Simulation summary

Calculations on CuAuSn (space group #139) (+4.5% [110] uniaxial strain, lateral dimensions fixed) with MACE-MPA-0 (machine-learned potential) yield a strain energy Es of 10.46 meV per atom and a uniaxial stress (tension positive) of 3.629 GPa.
With DFT (PBEsol), we obtain for InAlMo2O8 (space group P-3m1) (+1% biaxial strain in the (0001) plane, other dimensions held) a strain energy Es of 1.862 meV per atom and a mean in-plane normal stress in the tension-positive convention of 1.825 GPa.
With MACE-MPA-0 (machine-learned potential), we obtain for La2Rh4NiPdB2 (space group I4/mmm) (-1.5% uniaxial strain along [001]) a strain energy Es of 1.917 meV per atom and a uniaxial stress (tension positive) of -2.651 GPa.
Calculations on Sr2CdSb2 (space group #36) (+1% [001] uniaxial strain, lateral dimensions fixed) with AM05 yield a strain energy Es of 0.217 meV per atom and a uniaxial stress (tension positive) of 0.330 GPa.